## monoclinic Ga2O3, indium–magnesium defect pair (In_Ga–Mg_Ga), charge 0, spin 1/2, on the Ga site with 6 O at a mean 2.00 Å and the Ga site with 6 O at a mean 2.00 Å, about C1 symmetry, nucleus: Ga with 4 O at 1.81 to 1.91 Å, 1.91 Å from the atom with the most spin
PBEsol on HSE06 geometries results
remark: the isotropic part lacks core polarization
⁶⁹Ga isotropic hyperfine coupling: -57.3 MHz
anisotropic part (A∥ − a_iso)/2 of the ⁶⁹Ga hyperfine interaction: 1.93 MHz

## wurtzite GaN in P63mc, Be on Ga's site next to Fe on Ga's site, charge 0, spin 3, about C1 symmetry, nucleus: Ga with 4 N at 1.95 Å, 3.17 Å from the atom with the most spin
PBEsol on HSE06 geometries results
remark: a state with opposed spins is lower; not HSE06's ground state; not a gapped ground state in this method; the isotropic part lacks core polarization
⁶⁹Ga isotropic hyperfine coupling: 8.31 MHz
anisotropic part (A∥ − a_iso)/2 of the ⁶⁹Ga hyperfine interaction: 1.06 MHz

## zinc-blende GaAs, boron–vacancy defect pair (B_Ga–Vac_Ga), charge -1, spin 1, about Cs symmetry, nucleus: Ga with 4 As at 2.44 to 2.50 Å, 4.32 Å from the atom with the most spin, mean of 2 alike
r²SCAN on HSE06 geometries results
remark: the isotropic part lacks core polarization; in a test radical the isotropic part was over 25% off the all-electron value
⁶⁹Ga isotropic hyperfine coupling: -12.5 MHz
anisotropic part (A∥ − a_iso)/2 of the ⁶⁹Ga hyperfine interaction: 1.02 MHz

## 4H-SiC in P63mc, Ga on Si's site next to vanadium (V, which isn't a vacancy) on Si's site, 4H polytype, charge -1, spin 1/2, on the hexagonal site of Si and the quasi-cubic site of Si, about Cs symmetry, nucleus: Ga with 4 C at 1.99 to 2.02 Å, part of the defect, 3.08 Å from the atom with the most spin
DD-PBE0 on HSE06 geometries results
remark: rough, as it's sensitive to the k-mesh; the isotropic part lacks core polarization
⁶⁹Ga isotropic hyperfine coupling: -0.22 MHz
anisotropic part (A∥ − a_iso)/2 of the ⁶⁹Ga hyperfine interaction: -2.03 MHz